compound & symmetry & system & functional & remark & nuclear quadrupole coupling e²qQ/h of ⁵³Cr [MHz] \\
\hline
hafnium zirconium oxide (HfZrO4) & Pc, No. 7 & Hf-site Cr, polar orthorhombic phase, Hf and Zr in alternate (001) planes, charge +1, spin 1/2, about C1 symmetry, nucleus: Cr with 6 O at 1.61 to 2.13 Å, part of the defect and with the most spin & r²SCAN on HSE06 geometries & not checked against measurements; may be spin-contaminated & -16.1 \\
gallium nitride (GaN) & - & Ga-site Cr, charge -1, spin 2, about C3v symmetry, nucleus: Cr with 4 N at 2.02 to 2.10 Å, part of the defect and with the most spin & DD-PBE0 on HSE06 geometries & not checked against measurements & -46.1 \\
anatase TiO2 & - & Ti-site Cr, charge -1, spin 3/2, about D2d symmetry, nucleus: Cr with 6 O at 1.97 to 1.98 Å, part of the defect and with the most spin & PBEsol on HSE06 geometries & not checked against measurements & 5.70 \\
wurtzite AlN & P63mc & Cr on Al's site, charge 0, spin 3/2, about Cs symmetry, nucleus: Cr with 4 N at 1.95 to 1.98 Å, part of the defect and with the most spin & DD-PBE0 on HSE06 geometries & not checked against measurements & -28.3 \\